First-principles data

Calculations on Tl6Se2S (C2/m) with r2SCAN+rVV10 shifted to the HSE06 gap yield a refractive index at 589 nm (at 4° from c) of 4.53, a refractive index at 589 nm (nearly perpendicular to the bc plane) of 4.83 and a refractive index at 589 nm (along b) of 4.91.